Calculated properties

Mg replacing In in Cs₂RbInI₄ (P2/m, no. 10) (substitution level 1/4) was studied in mBEEF, where its net spin moment of the cell equals 1.01 μB and its largest spin moment on one atom equals 0.200 μB. A neutral Y-on-In antisite (site 2 of 2) in CsYIn2Br6 (R3) (30-atom cell) was studied in r²SCAN, where its net spin moment of the cell equals 2 μB and its largest spin moment on one atom equals 0.504 μB. The neutral Cl self-interstitial in KNiIrCl₆ (P312, no. 149) (27 atoms per supercell) was studied in optB88-vdW, where its net spin moment of the cell equals 6.929 μB and its largest spin moment on one atom equals 1.427 μB. Within GGA-PBEsol, I replacing Se (next to 3 Cr and 1 Cu) in CuCr₄AlSe₈ (F-43m, no. 216) (x_I = 12.5%) (remark: doubtful: the moment doesn't fit the electron count, so bands are partly filled on this k-mesh) is found to have a net spin moment of the cell of 12.53 μB and a largest spin moment on one atom of 3.044 μB. Within rev-vdW-DF2, As replacing Se (site 3 of 5) in HfZr₂SSe₅ (P3m1, no. 156) (substitution level 1/20) (remark: doubtful) is found to have a net spin moment of the cell of 0.324 μB and a largest spin moment on one atom of 0.040 μB. Sb substituting for Cd (site 1 of 2) in Cd2Zn5Te7 (R3m) (1 in 6) was studied in GGA-PBEsol (remark: doubtful), where its net spin moment of the cell equals 0.333 μB and its largest spin moment on one atom equals 0.086 μB. Within TASK, Ga substituting for In in Ca2OsInO6 (P21/c) (1 in 4) (remark: not the ground state) is found to have a net spin moment of the cell of 12 μB and a largest spin moment on one atom of 2.292 μB. Within rVV10, P replacing S (site 2 of 3) in Ga₆Al₂Se₅S₃ (P3m1, no. 156) (substitution level 1/9) (remark: doubtful) is found to have a net spin moment of the cell of 0.125 μB and a largest spin moment on one atom of 0.041 μB. Ga replacing Ge in clinopyroxene manganese metagermanate (substitution level 1/8) was studied in r²SCAN+rVV10 (remark: not the ground state), where its net spin moment of the cell equals 39 μB and its largest spin moment on one atom equals 4.349 μB. Within r²SCAN+rVV10, Pb replacing In (site 3 of 4) in In₄Al₃As₂Sb₅ (Cm, no. 8) (substitution level 1/12) (remark: doubtful) is found to have a net spin moment of the cell of 0.380 μB and a largest spin moment on one atom of 0.052 μB. Within GAM, neutral antisite Ga on the Cr sublattice in TaCrGaC (P-6m2, no. 187) (32 atoms per supercell) (remark: doubtful) is found to have a net spin moment of the cell of 13.16 μB. A neutral vacancy on the P sublattice (site 2 of 2) in Ga₂Al₃P₂Sb₃ (R3m, no. 160) (40 atoms per supercell) was studied in r²SCAN+D3(BJ) (remark: doubtful: the moment doesn't fit the electron count, so bands are partly filled on this k-mesh), where its net spin moment of the cell equals 0.592 μB and its largest spin moment on one atom equals 0.081 μB. Within r²SCAN, Sb substituting for Mn in In2MnZnF6 (Fm-3m) (1 in 4) (remark: doubtful: the moment doesn't fit the electron count, so bands are partly filled on this k-mesh) is found to have a net spin moment of the cell of 14.59 μB and a largest spin moment on one atom of 4.429 μB. Within GGA-PBEsol, Fe replacing Cu (next to 10 Cu and 2 In) in Cu₇In (Fm-3m, no. 225) (substitution level 1/28) (remark: doubtful) is found to have a net spin moment of the cell of 2.529 μB. Sb replacing Si in Cu₂ZnSiS₄ (CZSiS) (Pmn2₁, no. 31) (substitution level 1/4) was studied in WC, where its net spin moment of the cell equals 0.988 μB and its largest spin moment on one atom equals 0.173 μB. Neutral antisite As on the Al sublattice (site 1 of 3) in Ga₄Al₃As₆Sb (Cm, no. 8) (56 atoms per supercell) was studied in LDA, where its net spin moment of the cell equals 0.000 μB and its largest spin moment on one atom equals 0.000 μB. Within r²SCAN+rVV10, Be replacing Si in ringwoodite (dimagnesium silicate) (substitution level 1/4) is found to have a net spin moment of the cell of 2 μB and a largest spin moment on one atom of 0.364 μB. Within LDA, a neutral vacancy on the Cl sublattice (site 2 of 2) in ScAlCl₆ (R3, no. 146) (32 atoms per supercell) is found to have a net spin moment of the cell of 0.999 μB and a largest spin moment on one atom of 0.298 μB. Pt replacing Be in β-beryllium monoxide (x_Pt = 6.25%) was studied in r²SCAN, where its net spin moment of the cell equals 2 μB and its largest spin moment on one atom equals 1.078 μB. A neutral Si vacancy (site 2 of 2) in MgBeSi2As4 (I-4) (64-atom cell) was studied in GGA-PBEsol (remark: doubtful: the moment doesn't fit the electron count, so bands are partly filled on this k-mesh), where its net spin moment of the cell equals 0.693 μB and its largest spin moment on one atom equals 0.049 μB. Cu replacing Cd in wurtz-stannite Ag₂CdSiS₄ (substitution level 1/4) was studied in r²SCAN (remark: doubtful: the moment doesn't fit the electron count, so bands are partly filled on this k-mesh), where its net spin moment of the cell equals 0.697 μB and its largest spin moment on one atom equals 0.158 μB. Within HSE, neutral antisite Cl on the S sublattice in a sheet of AlSCl (36 atoms per supercell) (remark: doubtful) is found to have a net spin moment of the cell of 1 μB. A neutral Nb vacancy in Nb6Mn3O11 (P-3m1) (40-atom cell) was studied in r²SCAN+rVV10 (remark: not the ground state), where its net spin moment of the cell equals 29 μB and its largest spin moment on one atom equals 4.349 μB. Within PBEsol+SOC, Gd replacing W in hexagonal tungsten silicide (P6₂22, no. 180) (substitution level 1/9) (remark: doubtful) is found to have a net spin moment of the cell of 6.99 μB, a largest spin moment on one atom of 6.717 μB and a largest orbital moment on one atom, in size of 0.004 μB. Within HSE, Pd replacing Co in a sheet of CoO₂ (cobalt(IV) oxide) (substitution level 1/12) is found to have a net spin moment of the cell of 11 μB and a largest spin moment on one atom of 1.107 μB. Within GGA-PBEsol, As replacing Te (6-fold site) in BaCaMnTe₃ (Cmcm, no. 63) (substitution level 1/18) (remark: not the ground state) is found to have a net spin moment of the cell of 29 μB and a largest spin moment on one atom of 4.169 μB. Within mTASK, Mo replacing Mg in zinc-blende magnesium selenide (substitution level 1/27) is found to have a net spin moment of the cell of 4.007 μB and a largest spin moment on one atom of 3.329 μB. Within r²SCAN, a neutral vacancy on the Sc sublattice in ScAuO₃ (Cmmm, no. 65) (30 atoms per supercell) is found to have a net spin moment of the cell of 3 μB and a largest spin moment on one atom of 0.453 μB. Within BLYP, B replacing Si (site 1 of 2) in delta′-strontium metasilicate (P2₁/c, no. 14) (substitution level 1/8) is found to have a net spin moment of the cell of 1.004 μB and a largest spin moment on one atom of 0.392 μB. A neutral Cs vacancy in CsGaSe2 (C2/c) (32-atom cell) was studied in HSE (remark: doubtful), where its net spin moment of the cell equals 1 μB. A neutral Zn-on-Cr antisite in ScZnCrO4 (Imma) (28-atom cell) was studied in r²SCAN (remark: doubtful: the moment doesn't fit the electron count, so bands are partly filled on this k-mesh), where its net spin moment of the cell equals 2.438 μB and its largest spin moment on one atom equals 2.531 μB. Bi replacing Sn (6-fold site) in a sheet of Sn₂O₃ (ditin trioxide) (substitution level 1/12) was studied in rev-vdW-DF2, where its net spin moment of the cell equals 1 μB and its largest spin moment on one atom equals 0.196 μB.